Calculated properties

With PET-OMat-S (machine-learned potential), we obtain for Al4C2Ge (space group R3m) (at p = 4 GPa) a volume per atom of 13.9 Å³/atom.